First-principles data

When C on As's site in zinc-blende AlAs (F-43m) (charge -1, no free-carrier scattering, 1e20 defects/cm³) is calculated with r²SCAN + T-matrix and Boltzmann transport (remark: this method missed its lab check on dopants that give free carriers; the defect's scattering is probably a little low), the lattice thermal conductivity κL at 300 K for a boundary mean free path of 20 nm is 6.89 W/m·K, the lattice thermal conductivity κL at 300 K for a boundary mean free path of 100 nm is 15.1 W/m·K and the lattice thermal conductivity κL at 300 K for a boundary mean free path of 1000 nm is 30.7 W/m·K.
When a carbon atom occupying an arsenic lattice site in GaAs (gallium(III) arsenide) (N_defect = 1e20 cm^-3, charge state -1, free-carrier scattering omitted) is calculated with HSE06 (partly with r²SCAN force constants) + T-matrix and Boltzmann transport (remark: the same calculation in r2SCAN missed its lab check on dopants that give free carriers; the defect's scattering is probably a little low), the κL (300 K, defect IFC perturbation only) is 35.4 W/m·K.